First-principles data

* S substituting for Ir at the coincidence interface of IrAl(110) with Ta-terminated WC-type TaN(0001), one solute atom per 1.14 nm², matched at 9:16 surface cells, rotated by 5.9°, TaN strained by -0.4% and -4.2%: DFT-r2SCAN (remark: not checked against measurements; an idealized interface, with no sites tried inside the TaN; the host has moments that may be an artifact; the conductor would break within itself first) surface segregation energy of a substitutional solute from bulk IrAl onto the IrAl fracture surface (< 0 when bound) -3.68 eV